Simulation summary

With RPBE on rescaled PBEsol geometries, we obtain for a free-standing 1.19 nm thick (0001) film of Co [P63/mmc] (6 atomic layers, with 9.6 O atoms/nm² adsorbed in an ordered layer on the top face) a highest atom-resolved magnetic moment of 1.78 μB, a minimum local magnetic moment (negative if antiparallel to the largest) of 0.09 μB and a summed site magnetic moments Σm_i per 13-atom cell of 20.03 μB.
With r2SCAN, we obtain for an unsupported Ø 0.47 nm nanowire with [100] axial orientation, made of Ni$_{2}$Si [Pnma] (8-atom Ni$_{5}$Si$_{3}$ repeat unit) (remark: magnetic here, unlike the bulk, perhaps spuriously; functionals differ widely on its moments) a highest atom-resolved magnetic moment of 0.72 μB, a minimum local magnetic moment (negative if antiparallel to the largest) of 0.03 μB and a summed site magnetic moments Σm_i per 8-atom cell of 2.78 μB.
With PBEsol, we obtain for an unsupported (111) film with a thickness of 3 nm, made of Ni [Fm$\bar{3}$m] (15-atomic-layer-thick film) a highest atom-resolved magnetic moment of 0.66 μB, a minimum local magnetic moment (negative if antiparallel to the largest) of 0.61 μB and a summed site magnetic moments Σm_i per 15-atom cell of 9.40 μB.
Calculations on an unsupported Ø 0.48 nm nanowire with [110] axial orientation, made of Al$_{3}$Zr [I4/mmm] (D023, Al$_{4}$Zr$_{2}$ per 6-atom repeat) with RPBE on rescaled r2SCAN geometries yield a highest atom-resolved magnetic moment of 0.36 μB, a minimum local magnetic moment (negative if antiparallel to the largest) of -0.02 μB and a summed site magnetic moments Σm_i per 6-atom cell of 0.72 μB.
Calculations on an unsupported Ø 1.36 nm nanowire with [110] axial orientation, made of ScAl [Pm$\bar{3}$m] (36-atom Al$_{18}$Sc$_{18}$ repeat unit) with PBEsol on rescaled r2SCAN geometries (remark: functionals differ widely on its moments) yield a highest atom-resolved magnetic moment of 0.14 μB, a minimum local magnetic moment (negative if antiparallel to the largest) of -0.01 μB and a summed site magnetic moments Σm_i per 36-atom cell of 0.27 μB.
With PBEsol on rescaled r2SCAN geometries, we obtain for a free-standing 1.17 nm diameter [100] nanowire of OsAl [Pm-3m] (24 atoms per repeat, as Al12Os12) (remark: functionals differ widely on its moments) a highest atom-resolved magnetic moment of 0.00 μB.
With PBEsol on rescaled r2SCAN geometries, we obtain for a free-standing 0.91 nm thick (112) film of Al3Ti [I4/mmm] (D022 structure, 4 atomic layers) (remark: functionals differ widely on its moments) a highest atom-resolved magnetic moment of 0.00 μB.
With PBEsol on rescaled r2SCAN geometries, we obtain for an unsupported Ø 0.47 nm nanowire with [100] axial orientation, made of Ru$_{2}$Al$_{3}$ [I4/mmm] (4-atom Al$_{2}$Ru$_{2}$ repeat unit) (remark: functionals differ widely on its moments) a highest atom-resolved magnetic moment of 0.32 μB, a minimum local magnetic moment (negative if antiparallel to the largest) of -0.01 μB and a summed site magnetic moments Σm_i per 4-atom cell of 0.62 μB.
Calculations on an unsupported (10$\bar{1}$0) film with a thickness of 1.27 nm, made of Ti [P6$_{3}$/mmc] (10-atomic-layer slab, Ti-terminated on both sides with an unrelaxed first interlayer spacing of 0.85 Å) with RPBE on rescaled r2SCAN geometries (remark: functionals differ widely on its moments) yield a highest atom-resolved magnetic moment of 0.42 μB, a minimum local magnetic moment (negative if antiparallel to the largest) of -0.06 μB and a summed site magnetic moments Σm_i per 10-atom cell of 1.38 μB.
With r2SCAN, we obtain for (10$\bar{1}$0) cleavage with Ca replacing Al atoms at the fracture plane in AlN [P6$_{3}$mc] (wurtzite, 1.62 Ca atoms/nm² (1 per 4 primitive surface cells), charge-neutral supercell, cleaved across an interlayer spacing of 1.79 Å, both faces terminated by Al and N) a maximum local magnetic moment at large rigid separation of 0.49 μB.
Calculations on an unsupported Ø 1.71 nm nanowire with [110] axial orientation, made of TiAl [P4/mmm] (indexed to the four-atom unit cell, 40 atoms per translational repeat, i.e. Al$_{20}$Ti$_{20}$) with r2SCAN (remark: magnetic here, unlike the bulk, perhaps spuriously) yield a highest atom-resolved magnetic moment of 1.21 μB, a minimum local magnetic moment (negative if antiparallel to the largest) of -0.28 μB and a summed site magnetic moments Σm_i per 40-atom cell of 12.06 μB.
Calculations on an unsupported (11$\bar{2}$0) film with a thickness of 1.13 nm, made of MoP [P$\bar{6}$m2] (7-atomic-layer slab, ordered O adsorption on the top side at a coverage of 5.6 × 10¹⁴ atoms/cm²) with RPBE on rescaled r2SCAN geometries (remark: functionals differ widely on its moments) yield a highest atom-resolved magnetic moment of 0.00 μB.
With PBEsol on rescaled r2SCAN geometries, we obtain for an unsupported (110) film with a thickness of 0.62 nm, made of CoSi [P2$_{1}$3] (12 layers, Si on both surfaces, cut plane 0.58 Å above the next Co/Si layer, 3.7 N per nm² as an ordered adlayer on the top surface) (remark: functionals differ widely on its moments) a highest atom-resolved magnetic moment of 0.37 μB, a minimum local magnetic moment (negative if antiparallel to the largest) of 0.00 μB and a summed site magnetic moments Σm_i per 17-atom cell of 0.87 μB.
With r2SCAN, we obtain for decohesion between adjacent (111) planes in BAs [F$\bar{4}$3m] (cleavage between adjacent B and As planes spaced 2.07 Å apart) (remark: may depend on the slab's thickness) a maximum local magnetic moment at large rigid separation of 0.33 μB.
Calculations on an unsupported (110) film with a thickness of 0.47 nm, made of TaN [Fm$\bar{3}$m] (3-atomic-layer-thick film) with RPBE on rescaled r2SCAN geometries (remark: functionals differ widely on its moments) yield a highest atom-resolved magnetic moment of 0.00 μB.
With r2SCAN, we obtain for (100) cleavage with Y replacing Mo atoms at the fracture plane in Mo [Im$\bar{3}$m] (2.52 Y atoms/nm² (1 per 4 primitive surface cells), charge-neutral supercell, cleaved between atomic layers 1.58 Å apart) (remark: r2SCAN probably overstates the clean faces' magnetism) a maximum local magnetic moment at a rigid opening of 2.2 Å of 0.89 μB and a maximum local magnetic moment at large rigid separation of 1.11 μB.
With RPBE on rescaled r2SCAN geometries, we obtain for an unsupported Ø 1.08 nm nanowire with [2$\bar{1}$$\bar{1}$0] axial orientation, made of Ta$_{2}$N [P$\bar{3}$m1] (21-atom Ta$_{14}$N$_{7}$ repeat unit) a highest atom-resolved magnetic moment of 0.41 μB, a minimum local magnetic moment (negative if antiparallel to the largest) of -0.26 μB and a summed site magnetic moments Σm_i per 21-atom cell of 0.47 μB.